DFT results

wurtzite GaN (P63mc), Hg on Ga's site / HSE (remark: a charge may not be stable; not checked against measurements) / PL band width W(300 K) for electron capture by the 0 state 0.39 eV
tetragonal PTO, interstitial ruthenium / HSE (remark: a lower state may be missing; this method missed its lab check on levels) / photoluminescence linewidth at room temperature for recombination of a valence-band hole with the defect in charge state 0 0.41 eV